Calculated properties

| Compound | Space group | Case | Method | V/N [A^3/atom] |
|---|---|---|---|---|
| Fe1 Pd2 Rh1 | I-4m2, #119 | at 4 GPa | PBEsol | 13.5 |
| SrZrPd2 | P4/mmm | - | PBEsol | 21.4 |